First-principles data

compound; symmetry; system; theory; photoluminescence linewidth at 300 K for recombination of a valence-band hole with the defect in charge state 0 [eV]
Li4UO5; I4/m; native Li interstitial (Li_i); r²SCAN with HSE06 band edges; 0.46